crystal  symmetry  system  functional  remark  result
HgMnSe2  R3m  -  HSE06  not the ground state  largest local spin magnetic moment μ_spin 4.601 μB
ordered GeS0.6Se0.4  R-3m  -  PBEsol  -  formation energy per atom -0.3 eV/atom
AlW2V3  P4/mmm  -  HISS  -  calculated VBM–CBM gap 0.0 eV
MgHg3ZnTe5  R3m  at 6 GPa  r2SCAN  -  calculated VBM–CBM gap 0.5 eV
Bi2CdBa2  Cmc21  -  SevenNet-l3i5 (machine-learned potential)  -  V/N 42 A^3/atom
ZnV2N  R-3m  -  PBEsol  -  V/N 11 A^3/atom
ZnNa2OTe  P4/mmm  -  vdW-DF2  -  V/N 20 A^3/atom
Sn3As2Se6  P-3  -  HISS  doubtful  calculated VBM–CBM gap 0.6 eV
rock salt CdSe  -  (110)-plane biaxial strain: -2.4%  r2SCAN  -  lowest Γ-point phonon frequency excluding acoustic modes (imaginary reported as negative) 86.80 cm^-1
Sc3In3ZrSe8  R-3m  -  r2SCAN  -  formation energy per atom -1.4 eV/atom
PdSeO4  C2/c  -  PBEsol  without LO-TO splitting  maximum zone-center phonon frequency (no LO-TO splitting) 794 cm^-1
AlW3Nb2  R-3m  -  HSE06  -  V/N 17 A^3/atom